Calculated properties

We ran r²SCAN molecular dynamics on the recoil ejection of AlF from the surface of initially clean Al(110) with 2.2 F atoms added per nm² (2.483 eV center-of-mass recoil of AlF along the outward normal, with its Al atom 1.67 Å below the highest atom and 7 Al-Al bonds to the substrate, cell area 0.90 nm², T = 0 K, one trajectory) and found that its max atomic displacement (slab atoms, at the time of AlF escape) is 0.16 Å.